Calculations on the aqueous Si(OH)3-OSi(OH)3 + HF reaction (Si–O cleavage, SiO2 cluster model) (microsolvated by 2 extra waters, 1 mol/L etchant, associative route) with ωB97M-V/SMD//B3LYP-D4 (remark: this method missed its lab check) yield a relative electronic energy of the product complex (separated reactants set to zero) of -61.1 kJ/mol.